Calculated properties

Crystal & Symmetry & Case & Method & Remark & Result \\
\hline
rock-salt tin arsenide & Fm-3m, No. 225 & r2SCAN structure & LAK & - & product of bulk resistivity and electron mean free path, ρ₀λ, for constant mean free path 9.75 ×10⁻¹⁶ Ω m² \\
SiO2/Si0.75Ge0.25(001) strained to Si & - & Si atom (bonded to 4 O at 1.61 to 1.63 Å; 5.2 Å from the defect's centre; 1.4 Å into the amorphous SiO2 from the interface) at interstitial H (charge -1; 0.7 Å into the amorphous SiO2 from the interface) in a stack & r²SCAN ΔSCF on HSE06 geometries & atoms' shifts narrowly missed their lab check; one small model of the interface; the alloy is an ordered stand-in; the frozen core made Si's shifts 12% too large in test molecules; includes this model's interface dipole & Si 2p CLS vs. the mean BE in the defect-free Si0.75Ge0.25 interior 3.51 eV \\
wurtzite-phase Al0.67Sc0.33N(0001) layer between two tantalum (111) contacts held at the same potential & - & 8 cation planes thick, ordered alloy with zigzag chains of the rarer cation, bcc Ta strained to fit the film, single domain & PBEsol with a finer k-mesh on r²SCAN+rVV10 geometries & the same calculation in r2SCAN+rVV10 missed its lab check; the electrode is strained by up to 5.3%; an electrode reconstructed; an interface reacted; includes any change in the interface's bonding & ΔΦB for electrons (P away from electrode − P toward electrode) 0.43 eV \\
Ta (tantalum) & P42/mnm, No. 136 & Si_i diffusion & RPBE on r²SCAN geometries & not checked against measurements; activation energies built on it missed their lab check & barrier to long-range 3D migration 1.06 eV \\
beta-Si3N4 & P63/m & Mg on Si's site next to a vacancy of N, charge -2, spin 1/2, on the N site with 3 Si at a mean 1.73 Å, about Cs symmetry, nucleus: N with 2 Si at 1.66 Å and 1 Mg at 2.00 Å, 3.05 Å from the atom with the most spin & PBEsol on HSE06 geometries & the sign means little, as η is near 1 & ¹⁴N nuclear quadrupole coupling constant -1.47 MHz \\
CH3* -> CH2* + H* on RhSi(011) with the MnP structure, Si-terminated, in the b < a < c setting & - & - & harmonic transition-state theory on rev-vdW-DF2 & this method missed its lab check on barriers & log10(k1/s⁻¹), forward step, T = 200 °C -0.1; log10(k1/s⁻¹), forward step, T = 300 °C 2.0; log10(k1/s⁻¹), forward step, T = 400 °C 3.5; log10 kb (s⁻¹ per site, unit coverages) at 300 °C 9.3 \\
OH-terminated amorphous TiO2 (4.1 OH nm⁻²) & - & reaction C4H9S* + H* → BuSH at a full inhibitor layer of butanethiol (bound by BuSH + OH* → C4H9S* + H2O; 2.7 per nm²), 1.46 nm² cell & transition-state theory on r²SCAN+rVV10 & this method missed its lab check on layers' densities and losses; one patch of a glass that a learned potential made; the reference surface relaxed to a lower form & Arrhenius desorption energy E_des of the gaseous product, T = 250 °C 0.89 eV; base-10 logarithm of the Arrhenius A factor for release of the gaseous product from the surface, in s⁻¹, at 250 °C 17.6; base-10 logarithm of the product desorption rate constant in s⁻¹ at 250 °C 9.0 \\
Cu (111), bare & - & reaction [C5H9O2]* + HfCl4 → Cl* + [C5H9O2]HfCl3* at a full inhibitor layer of pivalic acid (bound by tBuCOOH → C5H9O2* + ½ H2; 3.4 per nm²), 1.48 nm² cell & r²SCAN+rVV10 & - & Bader charge on the reacting Cu atom in the transition state 0.15 e; Bader charge on the reacting O atom in the transition state -1.29 e; Bader charge on the reacting Hf atom in the transition state 2.49 e; Bader charge on the reacting Cl atom in the transition state -0.63 e \\
NH2NH adsorbed on Mo(110) precovered with 7.1 NH per nm² & - & 1.12 nm² cell & optB88-vdW//rev-vdW-DF2 & the same calculation in rev-vdW-DF2 missed its lab check on clean surfaces; the layer rearranges into a lower form than its reference; the layer has a lower arrangement that the search missed; the search may have missed a lower arrangement of the layer & formation energy referenced to gas-phase NH3 and H2 0.17 eV; change in adsorption energy relative to the clean surface (positive = weaker binding) 0.58 eV \\
[Ru(H2O)6]^3+ + S2O3^2- = [Ru(S2O3)(H2O)5]^+ + H2O (aqueous) & - & ligand, in any protonation state: thiosulfate & ωB97M-V/SMD//B3LYP-D4 with 12 explicit outer waters & this method missed its lab check; the method's mean absolute error on like measurements is 1.8 log units & log K for binding at 25 °C 10.5; standard reaction Gibbs energy at 25 °C -60.2 kJ mol⁻¹ \\
NiAl (nickel monoaluminide) & Pm-3m, No. 221 & under a constant hydrostatic tension of 2 GPa, in tension along [111], other stresses relaxed, stress and strain counted from the hydrostatic state & RPBE & past the first instability in r2SCAN & true axial stress σt under 12.5% tensile strain 17.1 GPa; true axial stress σt under 15% tensile strain 17.9 GPa; true axial stress σt under 17.5% tensile strain 18.3 GPa; true axial stress σt under 20% tensile strain 18.6 GPa; true axial stress σt under 22.5% tensile strain 18.7 GPa; true axial stress σt under 25% tensile strain 18.7 GPa \\
3L-WSe2 with AbA/BaB/AbA stacking order & - & sites lettered from the bottom, anions in capitals & LDA & not checked against measurements; the LDA lacks long-range dispersion & Eb per interface 13.48 meV/Å^2 \\
antipolar orthorhombic Pbca Hf0.5Zr0.5O2 with an aluminum cation fraction of 6.25% and a compensating oxygen-vacancy concentration of 1.56% of O sites & - & clamped to the polar phase's (111) plane at -1% biaxial strain, in its own lowest orientation, one quasi-random Hf15Zr15Al2O63 cell & GGA-PBEsol & not checked against measurements & smallest pseudocubic lattice constant 4.972 Å; median of the three pseudocubic lattice parameters 5.031 Å; largest pseudocubic lattice parameter 5.192 Å \\
pair of neutral O and Si atoms in vacuum & - & lowest electronic state found, classical scattering by the repulsive part of the potential, Si striking O at rest, by laboratory energy & scalar-relativistic r²SCAN & not checked against measurements & Sn at 276 eV 259 eV Å²; Sn at 827 eV 406 eV Å²; Sn at 2755 eV 563 eV Å²; Sn at 8266 eV 665 eV Å² \\
amorphous SiOCN with 11 at.% H (Si40O40N18C10H14 model) & - & one HF molecule & transition-state theory on r²SCAN+rVV10 & not checked against measurements; the glass is a bond-switching model; for the intact gas, which may also react with the glass; uncertain by an order of magnitude or more; a real film may be far more permeable; in some cells one of the path's saddles is unconfirmed, so the barrier may be too low, or the gas only turns or shifts at the saddle & median log10 gas permeability over 5 cells (mol·m⁻¹·s⁻¹·Pa⁻¹, dilute limit, 200 °C) -11.7; median log10 gas permeability over 5 cells (mol·m⁻¹·s⁻¹·Pa⁻¹, dilute limit, 400 °C) -12.2 \\
NH2⁻ formation from MoCl4(NH2) by gas-phase DEA with loss of neutral MoCl4 & - & - & CCSD(T)//ωB97X-D3(BJ) & not checked against measurements; some of this molecule's thresholds have a large triples correction & thermochemical threshold at 0 K 1.53 eV \\
tetragonal Os2Al3 & I4/mmm, #139 & Cl on the Al site, Al (2a) site & LAK + defect scattering theory & not checked against measurements & isotropic average of the dilute-limit defect resistivity per at.% 44.2 μΩ cm per at.% \\
cubic boron phosphide & - & Zr_B center, charge +1, Zr relaxed off the site, no free-carrier scattering, 1e20 defects/cm³ & HSE06 (partly with r²SCAN force constants) + T-matrix and Boltzmann transport & the same calculation in r2SCAN missed its lab check on dopants that give free carriers; from a small supercell, whose images affect the defect strongly & thermal conductivity (lattice part, 200 K) 198 W/m·K; thermal conductivity (lattice part, 400 K) 103 W/m·K; thermal conductivity (lattice part, 600 K) 77.4 W/m·K \\
diamond cubic Si & Fd-3m & C on Si's site next to interstitial F, charge 0, spin 1/2, about Cs symmetry & r²SCAN on HSE06 geometries & this charge is never the stable one; probably depends on the cell's size & integrated spin density summed over all C sites 0.03 electrons; integrated spin density summed over all F sites 0.02 electrons; integrated spin density summed over all Si sites 0.95 electrons \\
Rh (rhodium) & Fm-3m, No. 225 & He trapped at a vacancy & PBEsol on rescaled r²SCAN geometries & not checked against measurements & common logarithm of the vacancy content per matrix atom that puts half of the He in He–vacancy complexes at 100 °C -48.3; common logarithm of the vacancy content per matrix atom that puts half of the He in He–vacancy complexes at 400 °C -26.4; common logarithm of the vacancy content per matrix atom that puts half of the He in He–vacancy complexes at 800 °C -16.3 \\
gas-phase reaction Sc(Me-amd)3 → Sc(CH3NC(CH3)NCH2)(Me-amd) + HMe-amd & - & HMe-amd: N,N'-dimethylacetamidine, Me-amd: N,N'-dimethylacetamidinate & PBE0-D3(BJ) & a bond opens before this saddle, over an unknown barrier & abs(ν_imag) at the TS 837 cm⁻¹; dTS(C-H), breaking bond 1.593 Å; dTS(Sc-N), breaking bond 3.115 Å; N-H bond length in the transition state (forming bond) 1.20 Å \\
Ag (silver) & Fm-3m, No. 225 & Ni on Ag's site at the top of the slip by 1/6[11-2] on (111) & r²SCAN & - & Bader charge on Ni at the site closest to the fault plane 0.05 e; nearest-neighbor distance of Ni on the site nearest the fault plane 2.762 Å; QTAIM charge of Ni at a site remote from the fault 0.06 e; Ni nearest-neighbour distance far from the fault plane 2.837 Å; relaxation volume far from the fault -7.1 Å³ \\
α-cristobalite SiO2(101) with 4.9 single silanols per nm² & - & recoil ejection of Si(OH) from the surface, kick along the outward normal to the group Si(OH) as a whole, which has 3 Si-O bonds to the surface and whose Si lies 1.59 Å below the highest atom, 1.63 nm² cell at 0 K, one trajectory after a recoil of 25.19 eV & r²SCAN molecular dynamics & - & ΔE_pot(t = 5.23 fs) 2.91 eV; ΔE_pot(t = 10.66 fs) 7.66 eV; ΔE_pot(t = 17.54 fs) 12.04 eV; ΔE_pot(t = 25.41 fs) 14.79 eV; ΔE_pot(t = 34.8 fs) 16.83 eV; ΔE_pot(t = 45.87 fs) 17.91 eV \\
zinc-blende GeSi & - & Bi_Si center, ordered model, charge +1, no free-carrier scattering, 1e20 defects/cm³ & r²SCAN + T-matrix and Boltzmann transport & this method missed its lab check on dopants that give free carriers; the real, disordered material conducts heat much less well & average mass-only phonon-defect scattering rate at 0.5 THz 0.065 ns⁻¹; average mass-only phonon-defect scattering rate at 1 THz 1.5 ns⁻¹; average mass-only phonon-defect scattering rate at 1.5 THz 17 ns⁻¹; average mass-only phonon-defect scattering rate at 2 THz 230 ns⁻¹; average mass-only phonon-defect scattering rate at 3 THz 55 ns⁻¹; average mass-only phonon-defect scattering rate at 4 THz 40 ns⁻¹ \\